DFT results

At the GGA-PBEsol level, Sc4Rh4Te3S (P-43m) shows a formation energy of -1.06 eV per atom.

According to r2SCAN+D3(BJ), Ca2CdSO6 (R-3, No. 148) (remark: doubtful: it includes the strain energy of another functional's geometry) has a formation energy of -2.04 eV per atom.

At the optB86b-vdW level, Ga3AlN3Sb (P3m1, No. 156) shows a density of states within about 0.2 eV of the Fermi level of 0.154 states/eV per atom.

At the Stillinger-Weber (force field) level, Cd5Hg3Se4Te4 (R3m) shows an elastic constant C44 of 18.82 GPa, a Poisson's ratio (Hill average) of 0.307, a longitudinal speed of sound in a polycrystal of 3.337 km/s, a transverse speed of sound in a polycrystal of 1.759 km/s and an elastic Debye temperature of 186.8 K.

According to PBEsol+U, BeCdZn2Se4 (R3m) has a mean electron effective mass of 0.13 electron masses.

According to r2SCAN+rVV10, Ni4AlGe3 (Im-3m, No. 229) has a volume of 12.1 Å³ per atom.

According to MACE-MPA-0 (machine-learned potential), CoPt4Ni (P4/mmm, No. 123) (under uniaxial strain of +1.5% in the [100] direction) (remark: without LO-TO splitting) has a highest zone-center phonon frequency of 226 cm⁻¹.

At the r2SCAN meta-GGA level, Mg5SeS2Te2 (Imm2) shows a formation energy of -1.35 eV per atom.